DFT results

r2SCAN gives tetragonal MnBa₃O₅ in I4/mcm, tetragonal a rigidity modulus of 37 GPa and a Young's modulus of elasticity of 95 GPa.